crystal & space group & case & functional & remark & ⁶⁹Ga isotropic hyperfine coupling [MHz] & axial hyperfine coupling constant b of ⁶⁹Ga (with A∥ = a + 2b) [MHz] \\
\hline
wurtzite GaN & P6_3mc, #186 & (Mn_Ga + Va_N) complex, charge 0, spin 5/2, about Cs symmetry, nucleus: Ga with 4 N at 1.92 to 1.96 Å, 3.29 Å from the atom with the most spin, mean of 2 alike & r2SCAN on HSE06 geometries & the isotropic part lacks core polarization; in a test radical the isotropic part was over 25% off the all-electron value & 11.8 & 0.66 \\
beta-Ga2O3 & C2/m & S on O's site, charge +3, spin 1/2, on the O site with 3 Ga at a mean 1.91 Å, about C1 symmetry, nucleus: Ga with 5 O at 1.88 to 2.03 Å, 2.92 Å from the atom with the most spin & PBEsol on HSE06 geometries & this charge is never the stable one; the isotropic part lacks core polarization & -12.5 & 1.19 \\